Computed values

[PBEsol] Ga2PZr6 in P-62m (remark: without LO-TO splitting): ω_max(Γ) = 377 cm⁻¹
[rVV10] HfTa2Pt2S10 in C2/m, -0.75% biaxial strain in the (100) plane (remark: without LO-TO splitting): ω_max(Γ) = 358 cm⁻¹
[HSE06] Rh2Ti in Cmmm, -0.5% biaxial strain parallel to (001) (remark: without LO-TO splitting): ω_max(Γ) = 295 cm⁻¹
[r2SCAN+D3(BJ)-ATM] AlGeKO4 in I-4 (remark: without LO-TO splitting): ω_max(Γ) = 937 cm⁻¹
[r2SCAN+D3(BJ)] Hg2Te2Se3S in Cm (remark: without LO-TO splitting): ω_max(Γ) = 306 cm⁻¹
[EAM (force field)] AgCoCuTi in F-43m (remark: without LO-TO splitting): ω_max(Γ) = 248 cm⁻¹
[r2SCAN] Al2F6MoNa in Fm-3m, at the lattice parameters of NaMoTl2F6 (remark: without LO-TO splitting): ω_max(Γ) = 528 cm⁻¹
[PET-MAD-S 1.6 (machine-learned potential)] HfZrP2S2 in Imm2, on the lattice of HfZrAs2S2 (remark: without LO-TO splitting): ω_max(Γ) = 315 cm⁻¹
[r2SCAN] AlGaInP3 in P6_3mc (remark: without LO-TO splitting): ω_max(Γ) = 455 cm⁻¹
[PET-OMat-S+D3(BJ) (machine-learned potential)] ordered ZnS0.4Se0.4Te0.2 in R3m (remark: without LO-TO splitting): ω_max(Γ) = 329 cm⁻¹
[PBEsol] In2O5Sr2 in I-42m, at the lattice parameters of Ba2In2O5 (remark: without LO-TO splitting): ω_max(Γ) = 637 cm⁻¹
[HSE06] BaScAl in P4/nmm (remark: without LO-TO splitting): ω_max(Γ) = 239 cm⁻¹
[PET-OMAD-S (machine-learned potential)] BaPdZn2 in R-3m (remark: without LO-TO splitting): ω_max(Γ) = 187 cm⁻¹
[r2SCAN] In3Ru in P4_2/mnm, -1.2% biaxial strain parallel to (110) (remark: without LO-TO splitting): ω_max(Γ) = 259 cm⁻¹
[HSE06] InO3Sc in Imma, at the lattice parameters of YScO3 (remark: without LO-TO splitting): ω_max(Γ) = 661 cm⁻¹
[PBEsol] Y3PdZn2 in P-3m1 (remark: without LO-TO splitting): ω_max(Γ) = 173 cm⁻¹